DFT results

1. glassy 37B2O3–42.5SiO2–20.5TiO2 (mol%): r2SCAN+rVV10 (remark: a learned potential made the glass; this method failed its lab check; its conductivities tend to be low) harmonic (Allen-Feldman) thermal conductivity at 600 K 0.834 W m⁻¹ K⁻¹
2. glassy 66.7HfO2–17Ta2O5–16.4ZrO2 (mol%): r2SCAN+rVV10 (remark: a learned potential made the glass; this method failed its lab check; its conductivities tend to be low) harmonic (Allen-Feldman) thermal conductivity at 100 K 0.378 W m⁻¹ K⁻¹, harmonic (Allen-Feldman) thermal conductivity at 150 K 0.521 W m⁻¹ K⁻¹, harmonic (Allen-Feldman) thermal conductivity at 200 K 0.632 W m⁻¹ K⁻¹, harmonic (Allen-Feldman) thermal conductivity at 250 K 0.715 W m⁻¹ K⁻¹, harmonic (Allen-Feldman) thermal conductivity at 400 K 0.854 W m⁻¹ K⁻¹, harmonic (Allen-Feldman) thermal conductivity at 500 K 0.898 W m⁻¹ K⁻¹
3. amorphous Ga23Sb7Te70: r2SCAN+rVV10 (remark: a learned potential made the glass; this method failed its lab check; its conductivities tend to be low) harmonic (Allen-Feldman) thermal conductivity at 600 K 0.135 W m⁻¹ K⁻¹
4. glassy Hf0.52Sc0.48O1.091N0.446: r2SCAN+rVV10 (remark: a learned potential made the glass; this method failed its lab check; its conductivities tend to be low) harmonic (Allen-Feldman) thermal conductivity at 100 K 0.399 W m⁻¹ K⁻¹, harmonic (Allen-Feldman) thermal conductivity at 150 K 0.567 W m⁻¹ K⁻¹, harmonic (Allen-Feldman) thermal conductivity at 200 K 0.695 W m⁻¹ K⁻¹, harmonic (Allen-Feldman) thermal conductivity at 250 K 0.786 W m⁻¹ K⁻¹, harmonic (Allen-Feldman) thermal conductivity at 400 K 0.931 W m⁻¹ K⁻¹, harmonic (Allen-Feldman) thermal conductivity at 500 K 0.975 W m⁻¹ K⁻¹
5. glassy 77.3ZnO-22.7In2O3 (mol%): r2SCAN+rVV10 (remark: a learned potential made the glass; this method failed its lab check; its conductivities tend to be low) harmonic (Allen-Feldman) thermal conductivity at 600 K 0.828 W m⁻¹ K⁻¹
6. glassy As23Te77: r2SCAN+rVV10 (remark: a learned potential made the glass; this method failed its lab check; its conductivities tend to be low) harmonic (Allen-Feldman) thermal conductivity at 600 K 0.137 W m⁻¹ K⁻¹
7. glassy As48In17Se35: r2SCAN+rVV10 (remark: a learned potential made the glass; this method failed its lab check; its conductivities tend to be low) harmonic (Allen-Feldman) thermal conductivity at 100 K 0.152 W m⁻¹ K⁻¹, harmonic (Allen-Feldman) thermal conductivity at 150 K 0.163 W m⁻¹ K⁻¹, harmonic (Allen-Feldman) thermal conductivity at 200 K 0.167 W m⁻¹ K⁻¹, harmonic (Allen-Feldman) thermal conductivity at 250 K 0.169 W m⁻¹ K⁻¹, harmonic (Allen-Feldman) thermal conductivity at 400 K 0.171 W m⁻¹ K⁻¹, harmonic (Allen-Feldman) thermal conductivity at 500 K 0.172 W m⁻¹ K⁻¹
8. glassy Si56C44 (mass density 2.342 g cm⁻³): r2SCAN+rVV10 (remark: a learned potential made the glass; this method failed its lab check; its conductivities tend to be low) harmonic (Allen-Feldman) thermal conductivity at 600 K 1.06 W m⁻¹ K⁻¹
9. glassy 24.8Nb2O5–17Ta2O5–22.7TiO2–35.5TeO2 (mol%): r2SCAN+rVV10 (remark: a learned potential made the glass; this method failed its lab check; its conductivities tend to be low) harmonic (Allen-Feldman) thermal conductivity at 100 K 0.338 W m⁻¹ K⁻¹, harmonic (Allen-Feldman) thermal conductivity at 150 K 0.461 W m⁻¹ K⁻¹, harmonic (Allen-Feldman) thermal conductivity at 200 K 0.550 W m⁻¹ K⁻¹, harmonic (Allen-Feldman) thermal conductivity at 250 K 0.615 W m⁻¹ K⁻¹, harmonic (Allen-Feldman) thermal conductivity at 400 K 0.725 W m⁻¹ K⁻¹, harmonic (Allen-Feldman) thermal conductivity at 500 K 0.761 W m⁻¹ K⁻¹
10. amorphous As28Se72: r2SCAN+rVV10 (remark: a learned potential made the glass; this method failed its lab check; its conductivities tend to be low) harmonic (Allen-Feldman) thermal conductivity at 100 K 0.127 W m⁻¹ K⁻¹, harmonic (Allen-Feldman) thermal conductivity at 150 K 0.135 W m⁻¹ K⁻¹, harmonic (Allen-Feldman) thermal conductivity at 200 K 0.138 W m⁻¹ K⁻¹, harmonic (Allen-Feldman) thermal conductivity at 250 K 0.140 W m⁻¹ K⁻¹, harmonic (Allen-Feldman) thermal conductivity at 400 K 0.142 W m⁻¹ K⁻¹, harmonic (Allen-Feldman) thermal conductivity at 500 K 0.142 W m⁻¹ K⁻¹
11. glassy 41.7La2O3–33.3HfO2–13.3Y2O3–11.7Ta2O5 (mol%): r2SCAN+rVV10 (remark: a learned potential made the glass; this method failed its lab check; its conductivities tend to be low) harmonic (Allen-Feldman) thermal conductivity at 100 K 0.414 W m⁻¹ K⁻¹, harmonic (Allen-Feldman) thermal conductivity at 150 K 0.547 W m⁻¹ K⁻¹, harmonic (Allen-Feldman) thermal conductivity at 200 K 0.640 W m⁻¹ K⁻¹, harmonic (Allen-Feldman) thermal conductivity at 250 K 0.703 W m⁻¹ K⁻¹, harmonic (Allen-Feldman) thermal conductivity at 400 K 0.798 W m⁻¹ K⁻¹, harmonic (Allen-Feldman) thermal conductivity at 500 K 0.826 W m⁻¹ K⁻¹
12. glassy Sb7S50Te43: r2SCAN+rVV10 (remark: a learned potential made the glass; this method failed its lab check; its conductivities tend to be low) harmonic (Allen-Feldman) thermal conductivity at 600 K 0.149 W m⁻¹ K⁻¹
13. amorphous Al95Hf5 oxide: r2SCAN+rVV10 (remark: a learned potential made the glass; this method failed its lab check; its conductivities tend to be low) harmonic (Allen-Feldman) thermal conductivity at 600 K 1.83 W m⁻¹ K⁻¹
14. glassy As27Se43S30: r2SCAN+rVV10 (remark: a learned potential made the glass; this method failed its lab check; its conductivities tend to be low) harmonic (Allen-Feldman) thermal conductivity at 100 K 0.133 W m⁻¹ K⁻¹, harmonic (Allen-Feldman) thermal conductivity at 150 K 0.140 W m⁻¹ K⁻¹, harmonic (Allen-Feldman) thermal conductivity at 200 K 0.143 W m⁻¹ K⁻¹, harmonic (Allen-Feldman) thermal conductivity at 250 K 0.144 W m⁻¹ K⁻¹, harmonic (Allen-Feldman) thermal conductivity at 400 K 0.146 W m⁻¹ K⁻¹, harmonic (Allen-Feldman) thermal conductivity at 500 K 0.147 W m⁻¹ K⁻¹
15. glassy Ga29Sb18Se29S24: r2SCAN+rVV10 (remark: a learned potential made the glass; this method failed its lab check; its conductivities tend to be low) harmonic (Allen-Feldman) thermal conductivity at 600 K 0.210 W m⁻¹ K⁻¹
16. amorphous Ge22Sb20Te33Se25: r2SCAN+rVV10 (remark: a learned potential made the glass; this method failed its lab check; its conductivities tend to be low) harmonic (Allen-Feldman) thermal conductivity at 100 K 0.143 W m⁻¹ K⁻¹, harmonic (Allen-Feldman) thermal conductivity at 150 K 0.150 W m⁻¹ K⁻¹, harmonic (Allen-Feldman) thermal conductivity at 200 K 0.153 W m⁻¹ K⁻¹, harmonic (Allen-Feldman) thermal conductivity at 250 K 0.154 W m⁻¹ K⁻¹, harmonic (Allen-Feldman) thermal conductivity at 400 K 0.155 W m⁻¹ K⁻¹, harmonic (Allen-Feldman) thermal conductivity at 500 K 0.156 W m⁻¹ K⁻¹
17. glassy 65.9SiO2–17.6La2O3–16.5TiO2 (mol%): r2SCAN+rVV10 (remark: a learned potential made the glass; this method failed its lab check; its conductivities tend to be low) harmonic (Allen-Feldman) thermal conductivity at 100 K 0.372 W m⁻¹ K⁻¹, harmonic (Allen-Feldman) thermal conductivity at 150 K 0.497 W m⁻¹ K⁻¹, harmonic (Allen-Feldman) thermal conductivity at 200 K 0.584 W m⁻¹ K⁻¹, harmonic (Allen-Feldman) thermal conductivity at 250 K 0.646 W m⁻¹ K⁻¹, harmonic (Allen-Feldman) thermal conductivity at 400 K 0.755 W m⁻¹ K⁻¹, harmonic (Allen-Feldman) thermal conductivity at 500 K 0.795 W m⁻¹ K⁻¹
18. glassy 88.3HfO2–8.4Al2O3–3.4La2O3 (mol%): r2SCAN+rVV10 (remark: a learned potential made the glass; this method failed its lab check; its conductivities tend to be low) harmonic (Allen-Feldman) thermal conductivity at 100 K 0.395 W m⁻¹ K⁻¹, harmonic (Allen-Feldman) thermal conductivity at 150 K 0.549 W m⁻¹ K⁻¹, harmonic (Allen-Feldman) thermal conductivity at 200 K 0.668 W m⁻¹ K⁻¹, harmonic (Allen-Feldman) thermal conductivity at 250 K 0.757 W m⁻¹ K⁻¹, harmonic (Allen-Feldman) thermal conductivity at 400 K 0.903 W m⁻¹ K⁻¹, harmonic (Allen-Feldman) thermal conductivity at 500 K 0.949 W m⁻¹ K⁻¹
19. glassy 46GeO2–54TeO2 (mol%): r2SCAN+rVV10 (remark: a learned potential made the glass; this method failed its lab check; its conductivities tend to be low) harmonic (Allen-Feldman) thermal conductivity at 100 K 0.301 W m⁻¹ K⁻¹, harmonic (Allen-Feldman) thermal conductivity at 150 K 0.383 W m⁻¹ K⁻¹, harmonic (Allen-Feldman) thermal conductivity at 200 K 0.438 W m⁻¹ K⁻¹, harmonic (Allen-Feldman) thermal conductivity at 250 K 0.478 W m⁻¹ K⁻¹, harmonic (Allen-Feldman) thermal conductivity at 400 K 0.546 W m⁻¹ K⁻¹, harmonic (Allen-Feldman) thermal conductivity at 500 K 0.569 W m⁻¹ K⁻¹
20. glassy 58.7Al2O3–41.3SiO2 (mol%): r2SCAN+rVV10 (remark: a learned potential made the glass; this method failed its lab check; its conductivities tend to be low) harmonic (Allen-Feldman) thermal conductivity at 600 K 1.50 W m⁻¹ K⁻¹
21. glassy 78.6In2O3–21.4SiO2 (mol%): r2SCAN+rVV10 (remark: a learned potential made the glass; this method failed its lab check; its conductivities tend to be low) harmonic (Allen-Feldman) thermal conductivity at 100 K 0.417 W m⁻¹ K⁻¹, harmonic (Allen-Feldman) thermal conductivity at 150 K 0.536 W m⁻¹ K⁻¹, harmonic (Allen-Feldman) thermal conductivity at 200 K 0.616 W m⁻¹ K⁻¹, harmonic (Allen-Feldman) thermal conductivity at 250 K 0.671 W m⁻¹ K⁻¹, harmonic (Allen-Feldman) thermal conductivity at 400 K 0.753 W m⁻¹ K⁻¹, harmonic (Allen-Feldman) thermal conductivity at 500 K 0.777 W m⁻¹ K⁻¹
22. glassy 74.3SiO2–8.6P2O5–11.4CaO–5.7Y2O3 (mol%): r2SCAN+rVV10 (remark: a learned potential made the glass; this method failed its lab check; its conductivities tend to be low) harmonic (Allen-Feldman) thermal conductivity at 600 K 0.895 W m⁻¹ K⁻¹
23. amorphous Si23Ge14Se63: r2SCAN+rVV10 (remark: a learned potential made the glass; this method failed its lab check; its conductivities tend to be low) harmonic (Allen-Feldman) thermal conductivity at 600 K 0.161 W m⁻¹ K⁻¹
24. glassy Si54N46 (mass density 2.725 g cm⁻³): r2SCAN+rVV10 (remark: a learned potential made the glass; this method failed its lab check; its conductivities tend to be low) harmonic (Allen-Feldman) thermal conductivity at 600 K 1.30 W m⁻¹ K⁻¹